At the PBEsol level, AlTi4GeN2 (11-20) (P-6m2) (6.0 Å film) shows a calculated band gap of 0.00 eV.
According to PBEsol, MgGeSb2 (11-20) (P3m1) (8.9 Å film) (remark: doubtful: the gap is so narrow that the bands may be crossed or inverted) has a calculated band gap of 0.09 eV.
According to HISS, a 2D form of VTe2H (R3m) (3 layers) has a calculated band gap of 1.47 eV.
At the HSE12s level, antifluorite Mg2C (111) (12.5 Å film) shows a calculated band gap of 1.31 eV.
At the HSE12s level, intermetallic WPd4 (10-11) (R-3m) (4.8 Å film) shows a calculated band gap of 0.00 eV.
At the DD-RSH-CAM level, ordered AuInTe1.75Se0.25 (Cm) shows a calculated band gap of 1.91 eV.
According to HSE03, intermetallic V7W2Mo2 (100) (C2/m) (16.2 Å film) has a calculated band gap of 0.00 eV.
At the GW (G₀W₀@r2SCAN) level, GeSeTe (I2_12_12_1) shows a calculated band gap of 1.13 eV.